DFT results

CoCl2 (C2/m)
functional: rVV10
magnetization M: 0.00 μ_B/atom

TiTa2NbC4 (R3m)
functional: PBEsol
DOS near E_F (about ±0.2 eV): 0.313 states/eV per atom

PbGe3 (P3m1)
functional: LDA
single-crystal elastic constant C33: 120.7 GPa
single-crystal elastic constant C44: 30.15 GPa

GeSi3C6 (R3m), under an applied pressure of 8 GPa
functional: rev-vdW-DF2
relative volume variation: -6.417 %

HfSnS4 (Pc)
functional: PBEsol
hole effective mass (harmonic mean over directions): 0.520 mₑ

Ge4InBi3Te10 (Pm)
functional: r2SCAN
density: 6.417 g/cm3
mean nearest-neighbour (NN) spacing: 2.834 Å
unit-cell parameter a: 9.829 Å
unit-cell parameter b: 6.049 Å
lattice parameter c: 10.06 Å
β (conventional cell): 93.29 °

In2TeSe (R3m)
functional: LDA
remark: doubtful
single-crystal elastic constant C44: 15.10 GPa
Poisson's ratio (Voigt–Reuss–Hill average): 0.279

RuCo2NiSi8 (P2/m), (001) in-plane biaxial strain of +1%
functional: GFN1-xTB (tight binding)
ΔE vs. the undeformed cell: 1.192 meV atom⁻¹
half-trace of the in-plane stress tensor (compression negative): 1.466 GPa